Computed values

Within r2SCAN+U, the (110) cubic F6 Mo1 Na1 Rb2 surface (Fm3̄m) (terminated by 2 F over Rb₂NaMoF₂, from the bulk band edges) is found to have an electron affinity of 1.25 eV. the (011̄) triclinic In4 O12 Sn3 surface (P1) (terminated by O over O, 2 O and O, from the bulk band edges) was studied in r²SCAN, where its electron affinity equals 5.41 eV. the (100) cubic Be1 Cd3 Te4 surface (P4̄3m) (terminated by a half-occupied layer of Cd over 2 Te, from the bulk band edges) was studied in r2SCAN+rVV10, where its electron affinity equals 3.51 eV. The (001) surface of Rb2CoCl4 (Pnma) (ending in Rb over 2 Cl, pattern: 2 of 2 that end so, from the bulk band edges) was studied in r2SCAN+U+rVV10, where its electron affinity equals 2.61 eV. Within HSE, the (110) monoclinic Ag1 In1 S1 Te1 surface (Cc) (terminated by Te over In, from the bulk band edges) is found to have an electron affinity of 4.54 eV. the (210) tetragonal Ba2 Bi2 Ca2 O1 surface (I4/mmm) (terminated by Ba2 Bi2 Ca2 O1 over Ba2 Bi2 Ca2 O1, from the bulk band edges) was studied in HSE, where its electron affinity equals 2.54 eV. Within r2SCAN+U, the (0001) surface of MnPtTeO6 (P-31c) (ending in half a plane of Mn over 3 O, from the bulk band edges) is found to have an electron affinity of 4.04 eV. The (110) surface of Ba2FeGe2O7 (P-421m) (ending in GeO over 2 O, from the bulk band edges) was studied in r2SCAN+U, where its electron affinity equals 2.77 eV. the (110) cubic P2 Pb3 S8 surface (P2₁3) (terminated by a half-occupied layer of Pb₂S₄ over S, from the bulk band edges) was studied in r2SCAN+rVV10, where its electron affinity equals 3.59 eV. the (011) monoclinic H2 O8 Se2 Zn1 surface (P2₁/c) (terminated by O (out of H₂O) over O, Se, 2 H (out of H₂O) and 2 O, from the bulk band edges) was studied in r²SCAN, where its electron affinity equals 5.15 eV. the (101) monoclinic Cu1 La1 Mg1 Se3 surface (P2₁/m) (terminated by Se over Mg, from the bulk band edges) was studied in r²SCAN, where its electron affinity equals 4.14 eV. Within r²SCAN, the (001) tetragonal ordered BeSn₀.₅Ge₀.₅P₂ surface (I4̄) (terminated by a half-occupied layer of P over BeSn, from the bulk band edges) is found to have an electron affinity of 3.46 eV. The (100) surface of BiMg2VO6 (Pnma) (ending in O over O and V, from the bulk band edges) was studied in r²SCAN, where its electron affinity equals 4.80 eV. Within HSE, the (001) monoclinic ordered Ga₀.₂₅Al₀.₇₅N surface (Pm) (terminated by GaN over AlN, from the bulk band edges) is found to have an electron affinity of 1.81 eV. Within r2SCAN+U, the (100) surface of CoP2O6 (C2/c) (ending in O (out of PO) over half a plane of Co, O, P (out of PO) and O, from the bulk band edges) is found to have an electron affinity of 4.48 eV. the (111) cubic F10 Rb1 Sm3 surface (Fm3̄m) (terminated by 3 F over 3 F and RbSm₃, from the bulk band edges) was studied in r²SCAN (remark: 4f levels left out), where its electron affinity equals 1.24 eV. Within r²SCAN, the (101) tetragonal Ruddlesden-Popper Sr₃Hf₂O₇ surface (I4/mmm) (terminated by a half-occupied layer of Sr over O, Sr and O, from the bulk band edges) is found to have an electron affinity of 0.08 eV. the (001) monoclinic H4 Na2 O4 Zn1 surface (P2₁/c) (terminated by H (out of OH) over O, H, Na, O (out of OH) and Zn, from the bulk band edges) was studied in r²SCAN, where its electron affinity equals 1.45 eV. Within HSE, the (001) tetragonal Bi1 Ga1 Ni2 Zr2 surface (I4̄2d) (terminated by 2 Ni over Zr, from the bulk band edges) is found to have an electron affinity of 3.71 eV. Within r2SCAN+rVV10, the (001) surface of C12H36AgBiI12N4 (P-1) (ending in I over I and H, from the bulk band edges) is found to have an electron affinity of 3.39 eV. Within r²SCAN, the (001) surface of CuGa3As2Se2 (P-4m2) (ending in half a plane of Cu over Se, from the bulk band edges) is found to have an electron affinity of 4.47 eV. Within HSE, the (001) surface of monazite-type LaAsO4 (P21/c) (ending in O over 2 O, from the bulk band edges) is found to have an electron affinity of 2.40 eV. Within r2SCAN+rVV10, the (001) surface of NaBr·2H2O (P21/c) (ending in Na over H, from the bulk band edges) is found to have an electron affinity of 2.31 eV. Within r²SCAN, the (111̄) monoclinic Li1 N3 surface (C2/m) (terminated by N over LiN, from the bulk band edges) is found to have an electron affinity of 1.87 eV. Within HSE, the (001) tetragonal ordered Mg₀.₂₅Hg₀.₂₅Zn₀.₅Se surface (I4̄2m) (terminated by a half-occupied layer of Zn over 2 Se, from the bulk band edges) is found to have an electron affinity of 4.10 eV. Within HSE, the (110) surface of ZnTa2O6 (P42/mnm) (ending in 2 O over O, from the bulk band edges) is found to have an electron affinity of 3.91 eV. the (100) monoclinic Pb1 S3 surface (P2₁/m) (terminated by Pb over S, from the bulk band edges) was studied in r2SCAN+rVV10, where its electron affinity equals 4.41 eV. Within HSE, the (110) cubic Ge1 In7 Ir1 O8 surface (F4̄3m) (terminated by a half-occupied layer of In₄O₂ over O, from the bulk band edges) is found to have an electron affinity of 3.69 eV. Within r2SCAN+rVV10, the (0001) rhombohedral P2 Se6 Zn2 surface (R3̄) (terminated by 3 Se over P, from the bulk band edges) is found to have an electron affinity of 4.15 eV. Within HSE, the (101) tetragonal Ca2 O1 P2 Sr2 surface (I4/mmm) (terminated by Sr over P, from the bulk band edges) is found to have an electron affinity of 1.01 eV. The (101) surface of BiSbS3 (Pnma) (ending in S over S, from the bulk band edges) was studied in r2SCAN+rVV10, where its electron affinity equals 4.89 eV. the (101) monoclinic Cd1 Mg2 Te3 surface (Cc) (terminated by Cd1 Mg2 Te3 over Cd1 Mg2 Te3, from the bulk band edges) was studied in HSE, where its electron affinity equals 3.46 eV.